[r2SCAN+rVV10] Sr2P3 (space group P21/c): C46 = 0.5 GPa
[r2SCAN+rVV10] AgCuAl2Te4 (space group I-4): C16 = 0.2 GPa
[r2SCAN+rVV10] Bi2O2(C4O4) (space group C2/m): C11 = 43.1 GPa, C12 = 18.7 GPa, C13 = 29.6 GPa, C22 = 221 GPa, C23 = 25.8 GPa, C33 = 121 GPa
[r2SCAN+rVV10] C16H4N2S2F6 (space group P-1): C11 = 18.8 GPa, C12 = 8.3 GPa, C13 = 9.4 GPa, C22 = 28.6 GPa, C23 = 4.7 GPa, C33 = 67.0 GPa